DFT results

rev-vdW-DF2 run on (101)-oriented alpha-cristobalite SiO2 with 4.9 Q3 Si-OH surface sites per nm², band of the Si-O stretch of OH bonded to Hf and Si (one mode per cell) at the reacting site before the step O-HfCl2(OH)* + H2O → O-HfCl(OH)2* + HCl (earlier: HfCl4 binds at O-H and loses Cl as HCl, then H2O replaces the grafted group's Cl with OH, releasing HCl), slab model with a cell area of 1.6 nm² (remark: such values missed their lab check in r2SCAN+rVV10) finished: harmonic wavenumber = 812 cm-1